[r2SCAN] Sc2Cr2C3 (C2/m): Cr quadrupolar coupling constant CQ (absolute value) = 13.6 MHz, frequency of the uppermost Cr NQR line = 7.06 MHz